Calculated properties

## dissociative electron attachment to gas-phase BOF<sub>2</sub> yielding F⁻ and BOF
B2GP-PLYP-D3(BJ)//ωB97X-D3(BJ) results
remark: not checked against measurements
thermodynamic threshold (T = 0 K): -0.28 eV

## the gas-phase dissociative ionization e⁻ + BH2(CO) → BH2⁺ + CO + 2 e⁻
ωB97M-V//ωB97X-D3(BJ) results
remark: not checked against measurements
thermodynamic threshold (T = 0 K): 10.44 eV

## the gas-phase dissociative ionization e⁻ + MoH2Cl2 → MoH2Cl + Cl⁺ + 2 e⁻
CCSD(T)//ωB97X-D3(BJ) results
remark: not checked against measurements
thermodynamic threshold (T = 0 K): 16.87 eV

## formation of the BH⁺/F⁻ ion pair in electron collisions with free BHF molecules
PBE0-D3(BJ)//ωB97X-D3(BJ) results
remark: not checked against measurements
thermodynamic threshold (T = 0 K): 12.87 eV

## gas-phase dissociative electron attachment e⁻ + SnMe2F → SnMeF + CH3⁻
CCSD(T)//ωB97X-D3(BJ) results
remark: not checked against measurements
thermodynamic threshold (T = 0 K): 1.22 eV

## electron-impact ion-pair formation from gas-phase NbO(NH<sub>2</sub>)<sub>3</sub> yielding NbO(NH<sub>2</sub>)<sub>2</sub>⁺ and NH<sub>2</sub>⁻
PBE0-D3(BJ)//ωB97X-D3(BJ) results
remark: not checked against measurements; a structure keeps a stray imaginary mode
thermodynamic threshold (T = 0 K): 10.38 eV

## gas-phase ion-pair formation e⁻ + HfF4(SMe2) → HfF4⁻ + Me2S⁺ + e⁻
PBE0-D3(BJ)//ωB97X-D3(BJ) results
remark: not checked against measurements
thermodynamic threshold (T = 0 K): 8.78 eV

## gas-phase dissociative electron attachment e⁻ + AsEt → As + C2H5⁻
PBE0-D3(BJ)//ωB97X-D3(BJ) results
remark: not checked against measurements
thermodynamic threshold (T = 0 K): 2.65 eV